Calculated properties

## free-standing α-Al$_{2}$O$_{3}$(11$\bar{2}$0) thin film (corundum, R$\bar{3}$c, 6 cation layers), indexed on a 4.8 × 4.8 × 13.0 Å cell, with 5 H2O taken up on each face per 36 Å² cell
r²SCAN+rVV10 results
remark: not checked against measurements
average metal–oxygen bond distance for surface O bonded to 4 cations: 1.90 angstrom
mean Bader charge of 4-coordinate oxygen at the surface: -1.68 e
mean surface M–(μ_1-OH) distance: 1.81 angstrom
mean Bader charge of surface μ_1-OH: -0.80 e
average M–OH bond length for surface OH coordinated to 2 cations: 1.85 angstrom
mean net Bader charge of OH bridging 2 cations at the surface: -0.85 e